Calculated properties

When a Hf monovacancy complexed with P incorporated on the Si sublattice in hafnon (HfSiO₄) (charge 0, spin 1/2, about C1 symmetry, nucleus: Hf with 8 O at 1.97 to 2.36 Å, 2.36 Å from the atom with the most spin) is calculated with DD-PBE0 on HSE06 geometries (remark: this charge is never the stable one), the N↑ − N↓ in the atom's Voronoi cell is -0.008 electrons.
When NH₂ on β-Si₃N₄(0001) with 6.0 Si-H and 6.0 NH per nm² (coverage 0.67 per nm², intact) is calculated with ωB97M-V//r2SCAN+rVV10 (remark: not checked against measurements; at best metastable, as a reacted form is lower in r2SCAN+rVV10), the adsorption energy, negative when adsorption is favourable is -0.31 eV.
When Zr incorporated on the Al sublattice complexed with F incorporated on the O sublattice in alpha-Al₂O₃ (in its lowest form at each charge) is calculated with DFT-r2SCAN (remark: the supercell may bias an open shell's anisotropy; not checked against measurements), the lowest eigenvalue of the elastic dipole tensor in charge state -1, with the Fermi level at the VBM (positive for lattice expansion) is 14.3 eV, the intermediate principal value of the elastic dipole tensor (positive = expansive) for charge state -1, Fermi level at the VBM is 26.6 eV and the maximum principal elastic dipole, charge -1, EF − E_VBM = 0 (positive for expansion) is 36.9 eV.
When the step N₂H₄* → NH₂NH* + H* on DMPD-precovered Ru(101̄5) (1.2 DMPD/nm²) (1.69 nm² cell, dmpd: 2,4-dimethylpentadienyl) is calculated with r2SCAN+rVV10//rev-vdW-DF2 (remark: the same calculation in rev-vdW-DF2 missed its lab check on clean surfaces' barriers; any barrier to entering the layer is left out), the saddle-point energy with respect to the gaseous reactant is -1.15 eV.